Calculated properties

* monoclinic ZrO2, Bi-on-Zr substitution, charge 0, spin 1/2, about C1 symmetry, nucleus: Bi with 7 O at 2.13 to 2.43 Å, part of the defect and with the most spin: DD-PBE0 on HSE06 geometries (remark: this charge is never the stable one; the isotropic part lacks core polarization) Fermi contact hyperfine coupling of ²⁰⁹Bi 28815 MHz, anisotropic ²⁰⁹Bi hyperfine constant b (A∥ = a + 2b) 24.0 MHz